First-principles data

otherwise H-covered Si(110), reaction SiH3* → SiH* + H2(g) (elimination from an adsorbed fragment; the group's H leaves with one of its own H atoms) at two bonded surface atoms (Si-SiH3 and Si-H), 1.25 nm² cell / RPBE//r²SCAN+rVV10 (remark: not checked against measurements; the saddle covers only part of the step) / forward activation energy: 2.00 eV / max(Ej − Ei) over all states i and later states j of the reaction path, including the desorbed state: 2.00 eV
amorphous SiO2 surface with a coverage of 4.1 OH/nm², etch step (*O)2Si(OH)2 + H3PO4(g) → (*O)Si(OH)2(OPO(OH)2) + *OH (H3PO4 breaking the Si-O back bond; once the site has reacted with 1 H2O), reacting Si initially has O nearest neighbors at 1.61, 1.63, 1.63 and 1.63 Å and loses its bond to the one at 1.63 Å, 1.45 nm² cell / HSE06-D3(BJ)//r²SCAN+rVV10 with a ωB97M-V cluster correction (remark: r2SCAN+rVV10 missed its lab check on barriers; a higher saddle may lie on the way; one patch of a glass that a learned potential made; one site of one small amorphous model; the surface is metastable, as it has a lower form) / barrier height ΔE‡ above the adsorbed pre-reaction complex: 1.19 eV / ETS (relative to separated reactants): -0.25 eV / reverse barrier: 0.68 eV